Simulation summary

At the HISS level, CdMg₂S₂Se (No. 160) (8 GPa) shows a calculated bandgap energy of 3.3 eV.